DFT results

1. H-covered Si(001)-2×1, strained by +3.0% in its plane, reaction H* + H* → H2(g) (recombinative desorption; both atoms leave one Si atom) with both atoms from the first of two neighbouring top atoms that aren't dimerised (SiH-H and SiH-H), 2.51 nm² cell: r²SCAN+rVV10 (remark: this method missed its lab check on barriers; the saddle may be that of another motion) activation energy 1.98 eV, reverse activation energy from the adsorbed products 0.06 eV
2. (101) face of α-cristobalite (SiO2) bearing 4.9 single silanols (≡Si–OH) per square nanometre, reaction O-GaMe2* + O → O-GaMe(CH2)* + OH (hydrogen abstraction by a radical; following O-H* + GaMe3 → O-GaMe2* + CH4; the grafted Ga is bonded to one O and one OH of the surface), A_cell = 1.63 nm²: HSE06-D3(BJ)//r²SCAN+rVV10 (remark: not checked against measurements) energy barrier relative to the adsorbed reactants 0.17 eV, TS energy relative to isolated reactants -0.02 eV, reverse activation energy relative to the adsorbed products 0.30 eV, overall barrier for reaction and desorption, taken as the largest uphill energy difference from any earlier to any later state 0.28 eV
3. β-Si3N4(10-10) (NH2: 4.5 nm⁻², NH: 4.5 nm⁻²), etch step (*N)3Si(NH2) + HF(g) + HF(g) → (*N)2SiF(NH2) + *NH + HF(g) (HF breaking the Si-N back bond, with a second HF as the proton's relay), A_cell = 1.32 nm²: RPBE//r²SCAN+rVV10 (remark: r2SCAN+rVV10 missed its lab check on barriers; a higher saddle may lie on the way; a lower adsorbed state, with the proton already passed, may exist; a lower path may exist; a proton is already shared or passed in the adsorbed state; the saddle covers only a later part of the step) activation barrier relative to the adsorbed reactants 1.98 eV
4. H-passivated Si0.5Ge0.5(001) with a 2×1 reconstruction, reaction H* + H* → H2(g) (recombinative desorption) at neighbouring atoms of two dimers in one row (Si-H and Si-H), in-plane supercell area 2.46 nm²: ωB97M-V//r²SCAN+rVV10 (remark: r2SCAN+rVV10 missed its lab check on barriers; one random arrangement of the alloy) activation energy 2.86 eV, reverse activation energy from the adsorbed products 0.17 eV, energetic span of the reaction path, desorption included (largest rise from any state to a later one) 2.86 eV
5. clean germanium (001) surface with a 2×1 reconstruction, reaction SiHCl3(g) → SiHCl2* + Cl* (dissociative adsorption; the two halves go to the two atoms of one dimer) at whichever two nearby dimer atoms give the lowest path (bare Ge and bare Ge), in-plane supercell area 2.56 nm²: rev-vdW-DF2//r²SCAN+rVV10 (remark: r2SCAN+rVV10 missed its lab check on barriers) activation barrier relative to the adsorbed state 0.42 eV, E_TS relative to separated reactants 0.04 eV, activation energy of the reverse reaction 1.39 eV, maximum uphill energy along the reaction pathway, from any state to any later one 0.42 eV
6. amorphous MoO3 with 4.1 OH per nm² (a model of molybdenum's native oxide), reaction Hacac → acac* + H* (by O-H scission; Hacac = acetylacetone (enol)), 1.46 nm² cell: HSE06-D3(BJ)//r²SCAN+rVV10 (remark: r2SCAN+rVV10 missed its lab check on barriers; a structure isn't fully relaxed; one patch of a glass that a learned potential made) activation energy from the adsorbed state 0.17 eV